DFT results

Formula	Case	Method	Remark	⁷³Ge Fermi contact hyperfine interaction [MHz]	⁷³Ge axial hyperfine parameter b (defined by A∥ = a + 2b) [MHz]
alpha-Ge	carbon at an interstitial site, at the measured lattice, charge +1, spin 1/2, about C2v symmetry, nucleus: Ge with 1 C at 1.86 Å and 2 Ge at 2.39 Å, 1.86 Å from the atom with the most spin	DFT-HSE06	the isotropic part lacks core polarization	15.3	0.37